* Cd2HgTe3 (Imm2), (010) surface, 13.8 Å film: HSE06 mean distance to the nearest neighbour 2.798 Å, distance between the film's outermost nuclei 12.06 Å, shortest distance between two atoms 2.778 Å
* ordered Sc0.875Al0.125N (Pmmm), phosphorus on the nitrogen site (site 1 of 4), 1 in 16: DD-PBE0 computed widest gap near the Fermi level 0.539 eV, computed gap between filled and empty levels 0.539 eV
* YFe4Ge2 (P42/mnm), (100) surface, 10.7 Å film: PBEsol work function 4.55 eV
* VMg2Br6 (C2/m), sheet, 1 layer: r2SCAN+D3(BJ) largest spin moment on one atom 2.665 μB